- Ag2In2STe3 [C2], at 6 GPa: hybrid DFT (HSE06) atomic volume 27.7 Å3/atom
- Hf4WSe6Te4 [P3m1, no. 156]: OFR2 (remark: doubtful: it includes the strain energy of another functional's geometry) E_f -0.98 eV/atom
- K2TiBr4I2 [C2/m, no. 12], at 6 GPa: SCAN atomic volume 27.6 Å3/atom
- NiAgAs [F-43m]: optB88-vdW D(E) averaged from about 0.2 eV below to about 0.2 eV above E_F 0.690 states/eV per atom, average electron speed at the Fermi level 5.238 10⁵ m/s, G_Hill 5.69 GPa, isotropic Young's modulus in the Voigt–Reuss–Hill (VRH) scheme 16.76 GPa, c11 134.6 GPa, c12 88.66 GPa